DFT results

Formula & Symmetry & Method & Remark & Result \\
\hline
MgNi3Co2O8 & R-3m & DFT-r2SCAN & - & maximum atomic magnetic moment μ_max 2.73 Bohr magnetons; magnetization 0.34 T; unsigned degree of spin polarisation at E_F 100 % \\
Li₇Fe₆O₁₃ & R-3 & r²SCAN+U & the magnetic order is undecided & maximum atomic magnetic moment μ_max 3.95 Bohr magnetons; magnetization 0.05 T; energy change from FM to the most stable non-FM ordering -81 meV per magnetic atom \\
Ca₃Y₇Si₆ & P-62m & DFT-r2SCAN & - & maximum atomic magnetic moment μ_max 0.04 Bohr magnetons; magnetization 0.03 T; unsigned degree of spin polarisation at E_F 3 %; energy change from FM to the most stable non-FM ordering 14 meV per magnetic atom \\
Ra₃Fe₄O₈Cl₂ & C2/m & DFT-r2SCAN & - & maximum atomic magnetic moment μ_max 3.46 Bohr magnetons; magnetization 0.00 T; energy change from FM to the most stable non-FM ordering -514 meV per magnetic atom \\